Calculations on interstitial Ru in ScAl7N8 in Cm (an ordered alloy) with G₀W₀@r2SCAN + r2SCAN relaxation energies (remark: a lower state may be missing; less sure for a partly filled d or f shell; an unsure finite-size correction; the host's gap may be too narrow; not converged with the cell's size; not checked against measurements) yield a (3+/2+) level relative to the valence band maximum of 1.31 eV and a (2+/+) level relative to the valence band maximum of 3.37 eV.
Calculations on gaseous Cu(N2) (name: (dinitrogen)copper) with ωB97X-D3(BJ) yield a Hirshfeld charge q(Cu) of 0.00 e, a Hirshfeld charge on the dinitrogen ligand of 0.00 e, a Hirshfeld spin population ρ$_{spin}$(Cu) of 0.97 and a Hirshfeld spin population on the dinitrogen ligand of 0.03.
With PBEsol, we obtain for antimony substituted for silicon at the coincidence interface between silicon-terminated CoSi$_{2}$(111) and nitrogen-terminated WC-structured TaN(0001) (interfacial solute density of one atom per 0.86 nm², 7:12 surface cells in coincidence at 10.9°, TaN side strained by -2.2% and -2.2%) (remark: the same calculation in r2SCAN missed its lab check; an idealized interface, with no sites tried inside the TaN; a lower structure may exist; the clean interface may be only metastable; the conductor would break within itself first; the fracture surfaces are metastable) a change in Griffith work of interfacial separation per solute atom (Rice-Wang, negative if embrittling), solute on the CoSi$_{2}$ fracture surface of -1.51 eV.
Calculations on a surface O atom (bonded to H and Ga, and to Zr of the adsorbate; donating an H bond to O; 0.5 Å below the adsorbate-free surface's top heavy atom) beside reacted ZrCp(NMe2)3 (turned into C11H24N3Zr (with H from the slab, on Ga and O)) on a-InGaZnO$_{4}$ with OH coverage of 6.9 nm⁻² (adsorption density 0.86 nm⁻²) with r2SCAN on r2SCAN+rVV10 geometries (remark: one small patch, and a learned potential made the glass; the surface is metastable, as it has a lower form; other products may be lower) yield a ground-state QTAIM charge of O of -1.31 e and a Bader charge on core-ionised O, counting the hole's positive charge of -0.87 e.
Calculations on the reaction Me-amd* + O* → CH3NC(CH2)NCH3* + OH* on Ru(10-11) (Me-amd: N,N'-dimethylacetamidinate) with optB88-vdW//rev-vdW-DF2 (remark: the same calculation in rev-vdW-DF2 missed its lab check; the barrier may be too low, as DFT didn't follow the whole path) yield an activation barrier with respect to the separately adsorbed reactants of 1.28 eV.
With PBEsol (partly with r2SCAN force constants) + T-matrix and Boltzmann transport, we obtain for O-site Se in corundum (Al$_{2}$O$_{3}$) (defect conc. 1E20/cm³, charge 0) (remark: the same calculation in r2SCAN missed its lab check) a κ$_{lat}$ perpendicular to c at 300 K of 26.0 W m-1 K-1 and a κ$_{L}$ ∥ c at 300 K of 26.0 W m-1 K-1.
With PBEsol on r2SCAN geometries, we obtain for the mean line of the regular N atoms inside the electrode in a stack of MIM structure with a monoclinic ZrO$_{2}$(010) dielectric, TiN(001) electrodes and 5.5 × 10¹⁴ cm⁻² of excess O (remark: one small model of the interface) a spread (standard deviation) of initial-state 1s core-level shifts among nitrogen atoms of 0.03 eV.
Calculations on Si-site C neighboring Si-site Al in β-Si$_{3}$N$_{4}$ (charge 0, C1 symmetry, local vibrational mode: the highest of 3) with r2SCAN yield a harmonic isotopic shift Δν relative to ¹²C on ¹³C labeling of the defect's C atom of -32.6 cm-1 and a ν$_{harm}$(¹⁵N) − ν$_{harm}$(¹⁴N) for substitution of one N at a distance of 1.36 Å from the defect C of -9.3 cm-1.
Calculations on Mg solute at the Σ13 (320)/[001] symmetrical tilt grain boundary of fcc Cu (one impurity atom per 0.69 nm²) with r2SCAN (remark: this method missed its lab check) yield a segregation energy at the most stable site, relative to a substitutional site in bulk Cu (negative = favorable segregation) of -0.72 eV.
With r2SCAN+rVV10, we obtain for W(NtBu)2(NMe2)2 adsorbed on Si(111), with one H on each top Si atom (coverage 0.65 per nm², intact) a Q$_{Bader}$(adsorbate), net of -0.01 e and a VL shift upon adsorption of -0.12 eV.
With r2SCAN, we obtain for tin at the Σ7 (321)[$\bar{1}$11] symmetric tilt grain boundary in body-centered cubic molybdenum (lowest-energy site, one solute atom per 0.93 nm²) a distance between the tin solute and its closest molybdenum neighbor of 2.77 Å, a Bader charge on the Sn solute atom of -0.18 e and a V$_{Voronoi}$ of the Sn solute of 19.4 Å³.
Calculations on HCl-adsorbed a-HfO$_{2}$ (7.5 HCl/nm², initially bare surface) (1.20 nm² slab cell) with r2SCAN+rVV10 (remark: a rebuilt layer, which a real surface needn't reach; one patch of a glass that a learned potential made) yield a mean Bader charge on the unmodified surface, lifted O bonded to 2 added H of -1.26 e and a mean Bader charge of lifted surface O bonded to 2 H from the added atoms, after modification of -1.17 e.
With r2SCAN-D4/SMD//B3LYP-D4, we obtain for Si–Si backbond rupture by OH⁻ in an aqueous medium at a Si(111) site modeled as a SiF-Si corner of a Si10 cage with H termination (plus 3 explicit H2O, etchant conc. 1 M, proceeding associatively) (remark: this method missed its lab check; the change with temperature is unreliable) a log10 of the pseudo-first-order Eyring rate constant per bond in s⁻¹ at 80 °C and 1 mol/L etchant of 4.5.
With PBEsol on r2SCAN+rVV10 geometries, we obtain for a t-Hf$_{0.5}$Zr$_{0.5}$O$_{2}$ (100) slab in vacuum (P42/nmc, 8 cation layers) (hkl for a 3.6 × 3.6 × 5.2 Å cell, Hf/Zr planes alternating, 2 × (O → 2 F) per face per 37 Å²) (remark: not checked against measurements) a total energy of the corresponding bulk phase relative to the bulk m-phase (P21/c) of 106.7 meV per cation.
Calculations on an O atom (neighbours Zn at 1.89 Å (which has 4 O), Zn at 1.93 Å (4 O), Zn at 2.04 Å (4 O), Zn at 2.40 Å (5 O)) in amorphous In-Ga-Zn-O (In:Ga:Zn = 1:1:2) (defect-free, melt-quenched sample 2, broadened by 1 eV, energy scale aligned to the experimental peak of ZnO) with LAK with a full core hole on r2SCAN geometries (remark: such values missed their lab check; a learned potential made the glass) yield an O K-edge XANES onset energy at σ = 0.25 Mb of 531.88 eV, a centroid energy of the O K-edge absorption spectrum between 528 and 548 eV of 538.42 eV, an O K-edge XAS peak position (1st of 3 peaks) of 535.3 eV, a photon energy of O K-edge absorption peak 2 of 3 of 541.4 eV and an oxygen K-edge NEXAFS peak position (3rd peak out of 3) of 545.9 eV.
With HSE06 (relaxed in HSE06), we obtain for the F_O defect in amorphous In$_{2}$O$_{3}$ (at an O site with original In–O bond lengths of 2.07, 2.08 and 2.14 Å, E$_{F}$ at the CBM, referenced to ½F$_{2}$ and ½O$_{2}$) (remark: a learned potential made the glass; not checked against measurements; one site in one model) a ΔE$_{f}$ (charge +1) of -1.91 eV.
With ωB97M-V//PBE0-D3(BJ), we obtain for gaseous MoCl4(NCMe)2 (NCMe: acetonitrile) a ground-state spin multiplicity of 3.
Calculations on the reaction SiF2N(CH3)2* → N(CH3)2* + SiF2* on Si-terminated tetragonal WSi2(112) with harmonic transition-state theory on rev-vdW-DF2 (remark: this method missed its lab check on barriers) yield a 200 °C forward rate constant, log10(k/s⁻¹) of 6.1, a 300 °C forward rate constant, log10(k/s⁻¹) of 7.3, a 400 °C forward rate constant, log10(k/s⁻¹) of 8.2 and a log10 k$_{b}$ (s⁻¹ per site, unit coverages) at 300 °C of 9.2.
With transition-state theory on r2SCAN+rVV10, we obtain for the reaction Si-H* + aniline → Si-NHPh* + H2 on α-cristobalite SiO$_{2}$(101) slab with 4.9 Si-H terminations per nm² of surface (1.63 nm² slab cell, gas phase at 10 Pa) (remark: this method missed its lab check on sticking probabilities) an Arrhenius activation energy of the reaction from the adsorbed state at 250 °C of 1.74 eV, a log₁₀ of the Arrhenius prefactor for the surface reaction starting from the adsorbed state, in s⁻¹, at 250 °C of 11.9, a lg(k/s⁻¹) for the reaction starting from the adsorbed state, 250 °C of -4.8, a log10(k$_{rev}$/s⁻¹) at 250 °C of -12.1 and a log10 of the probability of reaction per gas-surface collision at 250 °C of -18.1.
Calculations on N-site O in AlN (charge state -1, off-center O, free-carrier scattering neglected, defect concentration 1×10²⁰ cm⁻³) with PBEsol (partly with r2SCAN force constants) + T-matrix and Boltzmann transport (remark: the same calculation in r2SCAN missed its lab check on dopants that give free carriers; the defect's scattering is probably a little low) yield a mean phonon relaxation rate due to defect scattering at 2 THz of 8.6 ns⁻¹, a mean phonon relaxation rate due to defect scattering at 3 THz of 210 ns⁻¹, a mean phonon relaxation rate due to defect scattering at 4 THz of 48 ns⁻¹, a mean phonon relaxation rate due to defect scattering at 6 THz of 100 ns⁻¹, a mean phonon relaxation rate due to defect scattering at 8 THz of 110 ns⁻¹ and a mean phonon relaxation rate due to defect scattering at 12 THz of 110 ns⁻¹.
Calculations on near-interface oxygen vacancy in a-La$_{2}$O$_{3}$/a-SiO$_{2}$ (3.1 Å into the amorphous La2O3 from interface 1, total charge +1, reaction: H in the O vacancy → the vacancy + H on a nearby anion) with HISS (remark: one path at one site in one model; a lower spin state wasn't relaxed; not checked against measurements) yield an E$_{a}$,fwd of 2.97 eV, a reverse reaction barrier of 0.28 eV and an energy difference between final and initial states, E$_{f}$ − E$_{i}$ of 2.69 eV.
Calculations on gaseous HfF4(NMe3) (name: tetrafluoro(trimethylamine)hafnium) with ωB97X-D3(BJ) yield a Hirshfeld charge q(Hf) of 0.87 e, a q$_{Hirshfeld}$ per F atom of -0.28 e and a Hirshfeld charge on the trimethylamine ligand of 0.28 e.
Calculations on monoclinic HfO$_{2}$, space group P21/c, with Si substituted on 6.25% of the cation sublattice (Hf$_{30}$Si$_{2}$O$_{64}$ SQS supercell, one configuration, matched to the polar phase's (001) plane at +2% biaxial strain, own lowest-energy orientation) with PBEsol (remark: not checked against measurements) yield a direction-averaged clamped-strain static permittivity of 18.0, an out-of-plane static dielectric constant at constant strain, long and twofold axes lying in the film plane of 20.1, an average ion-clamped dielectric constant ε$_{∞}$ of 4.85, a smallest principal static relative permittivity, strain-clamped of 15.6, an intermediate principal value of the clamped static dielectric tensor of 18.0 and a maximum principal value of the clamped static dielectric tensor (constant strain) of 20.3.
With HSE06 ΔSCF, we obtain for a Si atom (bonded to 1 H at 1.60 Å and 3 Si at 2.35 to 2.36 Å; bonded to the added H; 8.5 Å into the Si from the interface) at interstitial H (charge +1; 8.2 Å into the Si from the interface) in a stack of SiO2 on Si(001) under 1.5% biaxial tension (remark: atoms' shifts narrowly missed their lab check; one small model of the interface; the frozen core made Si's shifts 12% too large in test molecules) a defect-induced shift in the Si 2p binding energy of the same atom of 1.09 eV.
With harmonic transition-state theory on rev-vdW-DF2, we obtain for the surface reaction C$_{2}$H$_{5}$_ads → C$_{2}$H$_{4}$_ads + H_ads on single-crystal Rh(211) (remark: this method missed its lab check on barriers) a 200 °C forward rate constant, log10(k/s⁻¹) of 11.9, a 300 °C forward rate constant, log10(k/s⁻¹) of 12.1, a 400 °C forward rate constant, log10(k/s⁻¹) of 12.2 and a log10 k$_{b}$ (s⁻¹ per site, unit coverages) at 300 °C of 7.8.
Calculations on RuCp2 adsorbed on hydroxylated wurtzite ZnO(0001), with 5.6 bridging OH per nm² (coverage 0.92 per nm², intact) with rev-vdW-DF2//r2SCAN+rVV10 (remark: not checked against measurements; the slab has an unscreened polarization field) yield an adsorption energy, defined as E(adsorbate/surface) − E(surface) − E(free adsorbate) of -0.56 eV.
With r2SCAN, we obtain for P at the coincidence interface of Ir(111) with Ta-terminated WC-type TaN(0001) (substituting for Ir 3.4 Å from the interface plane, one solute atom per 1.02 nm², matched at 16:13 surface cells, rotated by 13.9°, TaN strained by 2.7% and 2.7%) (remark: not checked against measurements; an idealized interface, with no sites tried inside the TaN) an E$_{seg}$ relative to a substitutional site in bulk Ir (negative if bound) of -0.50 eV.
With PBE0-D3(BJ)//ωB97X-D3(BJ), we obtain for the gas-phase ion-pair formation e⁻ + SiCl2(NEtMe) → SiCl(NEtMe)⁺ + Cl⁻ + e⁻ (remark: not checked against measurements) a thermochemical onset at 0 K of 7.56 eV.
With ωB97M-V//ωB97X-D3(BJ), we obtain for the electron-impact fragmentation of MgCl(NCO) gas into the positive ion MgCl⁺ and the negative ion NCO⁻ (remark: not checked against measurements) a thermochemical onset at 0 K of 8.90 eV.
With r2SCAN+rVV10, we obtain for initially bare m-ZrO$_{2}$($\bar{1}$11) after substitution of 1.5 O/nm² by 2 F per O removed (1.33 nm² slab cell) a vacuum-referenced valence-band maximum (VBM) of the slab of -6.98 eV and an E$_{LUMO}$ − E$_{vac}$ of the slab of -2.88 eV.
Calculations on one magnesium atom incorporated on the aluminum sublattice of Al$_{3}$Sc at 4.9 Å below the Al/Sc-terminated (111) face with BEEF-vdW on rescaled rev-vdW-DF2 geometries (remark: the same calculation in rev-vdW-DF2 missed its lab check on pure metals) yield a substitution energy of Mg for Al relative to bulk Mg and bulk Al of 0.60 eV.
Calculations on the formation of [Ge(C$_{2}$H$_{4}$NO$_{2}$)$_{2}$(OH)$_{2}$] from [Ge(C$_{2}$H$_{4}$NO$_{2}$)(OH)$_{3}$(H$_{2}$O)] and C$_{2}$H$_{5}$NO$_{2}$ in aqueous solution with release of 2 H$_{2}$O (ligand, in any protonation state: glycinate) with r2SCAN-D4/SMD//B3LYP-D4 with no outer waters (remark: not checked against measurements, and ωB97M-V/SMD's mean absolute error on binding constants is 8.1 log units) yield a decimal logarithm of the equilibrium constant K at 25 °C of 7.2.